DFT results

Calculations on RbYbHfF7 (Cmcm) with r2SCAN meta-GGA yield an interband absorption edge of 0.64 eV, an absorptance averaged over the solar spectrum in the opaque limit of 92 %, a VLT (10 nm film) of 98 %, a width of the photon-energy range with hyperbolic dispersion of 0.17 eV and an average imaginary part of the interband relative permittivity (800–2500 nm) of 1.5.